crystal  symmetry  case  functional  remark  result
Al4SiC4  Pnma, orthorhombic  -  r²SCAN  -  formation energy -0.20 eV atom⁻¹
Cs2Te  Pnma  -  AMSET (on r²SCAN's bands)  -  electron mobility in the photodiode 19.6 cm²/(V s); mobility μp of holes in the photodiode material 1.8 cm²/(V s)
ZnSiSb2  I-42d, tetragonal  (110)-oriented surface  r²SCAN+rVV10  -  surface energy σ 0.75 J/m^2
LiZnPS4  I-4  -  at 0 K, r²SCAN  -  largest linear electro-optic coefficient at constant strain 3.15 pm/V; maximum ratio of clamped n³r to the dielectric constant in the field direction 4.24 pm/V; n³r^S in the optimum orientation 30.4 pm/V
α-SrSiO3  C2/c  -  r²SCANh  -  calculated bandgap energy 6.21 eV
SrPd2Al5  P4mm, tetragonal  -  r²SCAN  -  magnetization M 0.00 μ_B/atom
La2Hf2O5S2  I4/mmm, tetragonal  temperature: 300, mass of: O, mass: 128.0  Boltzmann equation in r²SCAN, with O's mass set to 128  -  average lattice thermal conductivity at 300 K (BTE, r2SCAN) with the atomic mass of one element changed 6.08 W/m·K; lattice thermal conductivity along the most conductive direction at 300 K (BTE, r2SCAN, atomic mass of one element changed) 7.65 W/m·K; minimum over directions of the lattice thermal conductivity κl at 300 K from r2SCAN Boltzmann transport with mass substitution on one element 2.94 W/m·K; κL,max/κL,min at 300 K (r²SCAN, BTE, mass of one element modified) 2.60; direction-averaged κL at 300 K without isotope scattering (r2SCAN phonon BTE, modified atomic mass for one element) 6.10 W/m·K; mean relative phonon linewidth at 300 K (BTE, r2SCAN, one element's mass changed) 1.29 %
Fe6CoAl  P4/mmm, tetragonal  -  r²SCAN, with independent particles  -  film extinction coefficient at 248 nm 2.22; thin-film refractive index (n) at λ = 248 nm 1.27
YTa3O9  P2_1/m, monoclinic  -  HSE  -  calculated smallest direct gap 5.12 eV; volumetric mass density 8.00 g cm⁻³; E_compound − E_competing phases 2 meV/atom
CuNiV4O12  C2, monoclinic  -  r²SCAN+U  without LO-TO splitting  highest optical phonon frequency at Γ 972 cm⁻¹
ZnCr3(SO4)6  R3, rhombohedral  -  Meep, on r²SCAN+U  -  WGP ER (λ = 365 nm) 1.6 dB; optical transmission through the wire-grid polarizer (WGP) at 365 nm 90 %
Zn2BeO3  Cmc21  -  HSE  -  calculated bandgap energy 3.98 eV